{"formula": "cubic gallium monophosphide", "case": "Cd_Ga–Zn_Ga complex, charge -1, spin 1/2, about Cs symmetry, nucleus: Cd with 4 P at 2.48 to 2.55 Å, part of the defect, 2.55 Å from the atom with the most spin", "xc": "HSE", "remark": "the isotropic part lacks core polarization", "smallest-magnitude principal value of the ¹¹¹Cd hyperfine tensor [MHz]": 78.8, "second-largest-magnitude principal value of the ¹¹¹Cd hyperfine tensor [MHz]": 178, "largest-magnitude principal value of the ¹¹¹Cd hyperfine tensor [MHz]": 187}
{"formula": "4H-carborundum", "case": "Cd_Si center, 4H polytype, charge +1, spin 3/2, on the hexagonal site of Si, about C3v symmetry, nucleus: Cd with 4 C at 2.17 to 2.18 Å, part of the defect, 2.17 Å from the atom with the most spin", "xc": "HSE", "remark": "the isotropic part lacks core polarization", "smallest-magnitude principal value of the ¹¹¹Cd hyperfine tensor [MHz]": 368, "second-largest-magnitude principal value of the ¹¹¹Cd hyperfine tensor [MHz]": 370, "largest-magnitude principal value of the ¹¹¹Cd hyperfine tensor [MHz]": 370}